Within r²SCAN, YAlTeO6 [P312] is found to have a bulk modulus of 166 GPa.
Within r2SCAN+rVV10, thallium pyrovanadate [P-3m1, no. 164] is found to have a bulk modulus of 42 GPa.